Simulation summary

[ωB97M-V/C-PCM//B3LYP-D4] Si–N bond cleavage by HF₂⁻ at Si(OH)₂-NH in the Si(OH)₂NH(SiH₂NH) ring (silicon nitride cluster model) in aqueous solution, 3 further explicit waters, etchant at 1 mol/L, associative path (remark: this method missed its lab check; the change with temperature is unreliable; ωB97M-V's Si-N barriers are far below those from measured etch rates): log10(k_Eyring/s⁻¹) per bond at 80 °C with 1 mol/L etchant = 3.8
[transition-state theory on rev-vdW-DF2//r2SCAN+rVV10] clean (0001) facet of Ru, reaction Ru(tmm)(CO)3 → C7H5O3Ru* + H* (by C-H scission; Ru(tmm)(CO)3 = tricarbonyl(trimethylenemethane)ruthenium) at a full inhibitor layer of 1-hexyne (bound by BuCCH → C6H9* + ½ H2; 6.3 per nm²), 1.57 nm² cell, gas at 10 Pa (remark: not checked against measurements; a structure isn't fully relaxed; from a constrained structure, not a true saddle; with estimated vibrations): decadic logarithm of the rate coefficient in s⁻¹ for reaction out of the adsorbed state at 250 °C = -65.6